DFT results

InGa3N4 (Cm), -0.5% biaxial strain in the (100) plane
functional: GFN1-xTB (tight binding)
mean atomic volume: 13.8 Å3/atom

Ta$_4$C$_3$Si (No. 194)
functional: PET-MAD-S 1.6 (machine-learned potential)
mean atomic volume: 12.3 Å3/atom

Ba$_2$RuTaO$_6$ (No. 225), +1% axial strain in the [001] direction
functional: PET-OMat-S (machine-learned potential)
mean atomic volume: 13.7 Å3/atom

ordered Sn$_{0.5}$Si$_{0.5}$C (No. 156), 25% unlike-species pairs, P3m1 ordering
functional: PET-OMat-S (machine-learned potential)
mean atomic volume: 13.4 Å3/atom